Simulation summary

At the r2SCAN+rVV10 level, Te3Tm2 (space group Fddd) (remark: 4f moments left out) shows a magnetic moment of 0.00 μB/atom. At the r2SCAN level, Ca2GaZn7 (space group Amm2) shows a mass density of 5.43 g/cm³, an E_compound − E_competing phases of 26 meV/atom, an energy of cohesion of 2.02 eV per atom and a N(EF) of 0.38 per eV per atom. According to r2SCAN+U, BaCu3O4 (space group Cmmm) has a modulus of rigidity (G) of 41 GPa and a tensile modulus of 107 GPa. At the r2SCAN level, CFe3W3 (space group Fd-3m) shows an enthalpy of formation of 0.04 eV per atom. At the self-consistent phonons (a learned potential corrected by r2SCAN, on DFT's structure as the potential relaxed it when warm) level, N2OSr3Zn (space group P4/mmm) shows a SCPH phonon free energy at 600 K using a machine-learned potential corrected to r2SCAN of -112.6 meV/atom, a volume at 600 K from SCPH with an r2SCAN-corrected machine-learned potential of 18.85 Å3/atom and an anharmonicity score σ^A at 600 K from SCPH using an r2SCAN-corrected MLIP of 0.385. At the r2SCAN level, AlGa2Mn3 (space group Cmmm) shows a mass density of 6.54 g/cm³, an E_compound − E_competing phases of 0 meV/atom, an energy of cohesion of 3.43 eV per atom and a N(EF) of 0.34 per eV per atom. According to r2SCAN, Cs2O11Ti5 (space group C2/m) (gap: own, wavelength: 589, thickness: 500) has a calculated offset of the absorption edge above Eg of 0.11 eV, a calculated Kane energy EP of the lowest direct interband transition of 0.07 eV, an index of refraction n for 589 nm light of 2.08 and a Δn at 589 nm of 0.112. At the r2SCAN, of the electrons alone, at long wavelengths level, Cd2O7Sb2 (space group Fd-3m) shows an optical anisotropy Δn of 0.000 and a refractive index of 2.056. At the r2SCAN+U level, PbCrO(BO3) (space group Pnma) shows an enthalpy of formation of -2.25 eV per atom. According to r2SCAN, CoGa8Zr2 (space group P4/mmm) has an enthalpy of formation of -0.44 eV per atom. At the r2SCAN, for the best-conducting or the mean polarisation level, Au2NbTa2 (space group I4/mmm) (remark: above a zero of ε1 at 0.85 eV that is too damped to count) shows a lowest plasmon energy (best-conducting or mean polarization) of 15.88 eV. At the r2SCAN, from the optical spectrum level, NZr4 (space group Cmce) shows an intraband plasma energy ħω_p of 2.43 eV. At the r2SCAN level, CaGe (space group Cmcm) shows a mass density of 3.81 g/cm³, an E_compound − E_competing phases of -49 meV/atom, an energy of cohesion of 3.74 eV per atom and a N(EF) of 0.35 per eV per atom. According to Boltzmann equation in r2SCAN+rVV10, PbSb2Te4 (space group R-3m) has an off-diagonal share of the lattice thermal conductivity at room temperature from r2SCAN Boltzmann transport of 18.46 %, a r2SCAN Boltzmann-transport lattice thermal conductivity anisotropy (highest/lowest direction) at room temperature of 2.33, a worst-direction phonon thermal conductivity kph at room temperature (Boltzmann transport, r2SCAN) of 0.56 W/(m·K), an average phonon linewidth-to-frequency ratio at room temperature from the Boltzmann transport equation with r2SCAN of 3.90 % and an isotropically averaged lattice contribution to the thermal conductivity at room temperature (vdW-corrected r2SCAN) of 1.06 W/(m·K). According to r2SCAN, AsLi3O4 (space group Pmn21) has a bulk modulus B of 71 GPa. According to the Bethe-Salpeter equation for an X-ray absorption spectrum (on r2SCAN's bands), BMoNdO6 (space group P21/c) (remark: at one of O's 6 sites) has a BSE absorption cross-section at the first O K-edge peak of 1.36 Mb. According to r2SCAN, NaTi8O13 (space group R-3) has a mass density of 4.25 g/cm³, an E_compound − E_competing phases of 25 meV/atom, an energy of cohesion of 6.53 eV per atom and a N(EF) of 0.36 per eV per atom. According to r2SCAN, Cu(111) surface has an E_vac − EF of 4.87 eV. As measured, it has a work function of 4.94 eV (fcc, single crystal, (111) face, photoemission). At the r2SCAN level, AgGaTe3Zn (space group C2221) (temperature: 300) shows a c-axis lattice thermal conductivity at room temperature from the Boltzmann transport equation with r2SCAN of 3.09 W/(m·K). At the r2SCAN+U level, Co3FeLi4O16P4 (space group Pm) shows an enthalpy of formation of -2.30 eV per atom. According to rev-vdW-DF2, Os2Si2Th (space group I4/mmm) has a magnetic moment of 0.00 μB/atom. According to r2SCAN, Hf6N2O (space group P-31m) has an enthalpy of formation of -1.53 eV per atom. At the r2SCAN level, η2-AlCu(51-1) surface (space group C2/m) shows an E_vac − EF of 4.67 eV. At the r2SCAN level, Ag2BaS4Si (space group I222) shows a modulus of rigidity (G) of 18 GPa and a tensile modulus of 49 GPa. At the r2SCAN level, AgErMg (space group P-62m) shows a mass density of 7.28 g/cm³, an E_compound − E_competing phases of -29 meV/atom and a N(EF) of 0.76 per eV per atom. According to r2SCAN+rVV10, CoNb5 (space group Cmmm) has a mass density of 8.67 g/cm³, an E_compound − E_competing phases of 52 meV/atom, an energy of cohesion of 6.47 eV per atom and a N(EF) of 0.88 per eV per atom. According to r2SCAN, the (010) surface of Sn2MoO6 (space group Cmmm) has a surface energy of 1.05 J m⁻². According to r2SCAN+rVV10, PRhSe (space group P213) has an enthalpy of formation of -0.75 eV per atom. At the r2SCAN level, Lu3Fe7Co2 (space group R-3m) shows an enthalpy of formation of -0.10 eV per atom. According to r2SCAN+rVV10, harmonic, NaSn4Se5 (space group I4/m) has a lowest optical phonon frequency ω_opt(Γ) in r2SCAN (< 0 if imaginary) of 48 cm-1, a highest optical phonon frequency at the Gamma point calculated with r2SCAN without LO/TO splitting of 192 cm-1, a softest cell-doubling zone-boundary phonon in r2SCAN (imaginary frequencies given as negative) of 33 cm-1, a r2SCAN most negative phonon frequency (0 if no imaginary modes) of 0 cm-1, a max. phonon freq. (r2SCAN) of 192 cm-1 and an average phonon frequency (r2SCAN) of 98 cm-1. At the r2SCAN level, CaNb3O6(101) surface (space group Immm) shows a valence band maximum below the vacuum level of 3.22 eV. According to r2SCAN, Fe5Ir3 (space group Cmmm) has a cell volume per atom of 13.2 Å3/atom.